Simulation summary

compound  space group  system  theory  remark  result
zinc-blende InSb  F-43m  Cd substituting for In, 1 in 16  DFT (PBEsol)  -  a-axis length 6.515 Å; mean dopant–neighbour distance over the 4 closest atoms 2.784 Å; relative variation of the volume per atom -0.488 %
In2AlN3  P3m1  Ga substituting for Al, 1 in 4  DFT (PBE)  -  theoretical largest Eg near the Fermi energy 0.276 eV; theoretical energy separation between the highest filled and lowest empty states 0.276 eV
Be3ZnO3Se  Pm  Cu-on-Zn substitution, substitution level 1/4  DFT (PBE)  doubtful  cell spin magnetic moment 0.333 μ_B; maximum site-projected spin moment 0.070 μ_B
CuCdHf2O6  R3  -  revPBE  doubtful: the run may have ended in a false, metastable or unconverged electronic or spin state  average DOS within approximately ±0.4 eV of the Fermi level 0.412 states/eV per atom; maximum site-projected spin moment 0.000 μ_B
TaW2  Fmmm  (001) surface, 13.5 Å film  DFT (PBEsol)  -  vacuum work function 4.90 eV
ZnSiN2  P3m1  O-on-N substitution (next to 3 Si and 1 Zn), substitution level 1/18  DFT (PBE)  -  substitutional energy 0.05 eV
SiSn  P1  P-on-Si substitution (site 4 of 4), substitution level 1/16  DFT-LDA  -  substitutional energy 0.21 eV
Ta2Co  I4/mcm  under -1% of biaxial strain in the (001) plane  optB88-vdW  -  average DOS within approximately ±0.4 eV of the Fermi level 0.912 states/eV per atom
fct CoPt  -  neutral vacancy on the Pt sublattice, in the cobalt-rich limit, using a cell of 32 atoms  DFT (PBEsol)  -  energy of formation 2.22 eV
Si3C5  P-43m  -  DFT (PBEsol)  -  ΔE_mix vs. Fd-3m C and Fd-3m Si 153.9 meV atom⁻¹
InN  -  (10-10) film, about 12 Å thick, with B for the outermost In  DFT (PBEsol)  doubtful: the gap is so narrow that the bands may be crossed or inverted  theoretical energy band gap 0.05 eV
NaCl-type HfC  -  Y-on-Hf substitution, substitution level 1/16  DFT-LDA  -  a-axis length 4.600 Å; mean dopant–neighbour distance over the 6 closest atoms 2.366 Å; relative variation of the volume per atom 1.416 %
HfNb2TiC4(010) slab  C2/m  4.7 Å thick layer  DFT (PBEsol)  -  avg. NN distance rNN 2.146 Å; slab thickness between the outermost nuclei 3.162 Å; shortest interatomic distance 2.090 Å
RuCS(100) slab  Pmn2_1  4.3 Å thick layer  DFT (PBE)  -  vacuum work function 4.59 eV
L12 Fe3Pd(111) slab  -  4.2 Å thick layer  r2SCAN+rVV10  -  vacuum work function 4.65 eV
bcc Fe  Im-3m  (001) surface, 5.7 Å film  DFT (PBE)  -  avg. NN distance rNN 2.437 Å; slab thickness between the outermost nuclei 4.284 Å; shortest interatomic distance 2.437 Å
HfZrAs4  Pmn2_1  -  MACE-MPA-0 (machine-learned potential)  -  average volume per atom 19.0 Å3/atom
BiSbSeTe2  -  nanosheet  HSE06 hybrid DFT  -  theoretical largest Eg near the Fermi energy 1.054 eV; theoretical energy separation between the highest filled and lowest empty states 1.054 eV
Ga3PAs2  Imm2  -  r2SCAN meta-GGA  -  a-axis length 3.955 Å; lattice parameter b 11.86 Å; c-axis length 5.592 Å; D_calc 4.937 g/cm3; avg. NN distance rNN 2.393 Å; shortest interatomic distance 2.363 Å
HfTiS2Se2  Pm  nanosheet, 1L  PBE+D3(BJ)  -  formation energy -1.27 eV per atom
TaWAs2  Pmm2  Nb-on-Ta substitution, 25% Nb substitution  DFT (PBE)  -  average DOS within approximately ±0.4 eV of the Fermi level 0.413 states/eV per atom
Ge3Si  P6_3mc  -  HSE06@PBE  doubtful: the step to a band edge, which was taken from another method's bands, may not hold here  theoretical Eg (direct) 0.766 eV
tetragonal SnO  -  nanosheet, N = 4 layers  PBE+D3(BJ)  -  avg. NN distance rNN 2.237 Å; vertical height h between the lowest and highest atoms 16.68 Å; mean interlayer spacing ⟨d⟩ 4.779 Å
Al2PAs  R3m  S-on-P substitution, substitution level 1/7  DFT (PBEsol)  -  a-axis length 3.933 Å; c-axis length 19.28 Å; mean dopant–neighbour distance over the 4 closest atoms 2.448 Å; relative variation of the volume per atom -0.595 %
Mn2CuSn  Ama2  -  DFT-LDA  -  net magnetization 0.99 μB/atom
Co4Al3Ga  Im-3m  -  PET-OMat-S (machine-learned potential)  -  bulk elastic modulus 175 GPa
Rb2BiAsO6  Fm-3m  -  DFT (PBE)  -  average DOS within approximately ±0.4 eV of the Fermi level 0.477 states/eV per atom
CuAu-I AlGaAs2  -  neutral vacancy on the Ga sublattice, 32-atom simulation cell, with respect to the elemental phases  DFT (PBE)  -  energy of formation 3.59 eV
Ga3P2As  P3m1  Al-on-Ga substitution (next to 4 P), substitution level 1/12  MACE-MPA-0 (machine-learned potential)  -  substitutional energy -0.38 eV
HgZnSe2  P3m1  -  SevenNet-l3i5 (machine-learned potential)  -  average volume per atom 27.1 Å3/atom
CsCl-type RuTi(110) slab  -  13.1 Å thick layer  revPBE  doubtful: it includes the strain energy of another functional's geometry  surface formation energy 2.47 J/m²
2H-CuGaO2  P63/mmc  (11-20) surface, 5.9 Å film  HSEsol  -  CBM depth below vacuum 3.63 eV